Within RPBE//rev-vdW-DF2, Al(N(CH3)2)2Cl* on Al-terminated Al3Ti(110) (remark: the same calculation in rev-vdW-DF2 missed its lab check) is found to have an adsorption energy, with more negative values meaning stronger binding of -1.31 eV and a reaction energy of formation from solid aluminum and the gases CH4, NH3, HCl and H2 of 1.88 eV.